According to the study of doping limits (r2SCAN+rVV10, against HSE06's band edges), tetragonal ordered Cd0.2Zn0.8Te in I-4 has a p-type doping limit above the VBM of -0.52 eV and an E_CBM − E_pin for n-type doping of 0.34 eV.